First-principles data

ωB97M-V//ωB97X-D3(BJ) gives the reactant complex of the gas-phase reaction HfI4 + Si(OH)3(Si(OH)3) → Hf(Si(OH)3)I3 + SiI(OH)3 (singlet; second reactant: a molecular model of an oxygen vacancy, which is an Si-Si bond; surface modeled: silica) (remark: not checked against measurements) an enthalpy minus the summed enthalpies of the isolated reactants, all at 298 K of -133.5 kJ mol⁻¹.

PW6B95-D3(BJ)//ωB97X-D3(BJ) gives the exit-channel complex of the gas-phase MoO2F2 + AlCl3 → MoO2ClF + AlCl2F ligand exchange (singlet) (remark: not checked against measurements) an enthalpy minus the summed enthalpies of the isolated reactants, all at 298 K of -135.3 kJ mol⁻¹.